HSE06 hybrid DFT predicts that C on Si's site with added F near the interface of nitrided SiO2 on the polar faces of 4H-SiC (Si-face 4H-SiC(0001)/nitrided SiO₂ interface 1, 3.2 Å on the 4H-SiC side) (remark: one site in one model; this method missed its lab check) has a (0/-1) charge transition level above the VBM of 4H-SiC of 2.45 eV.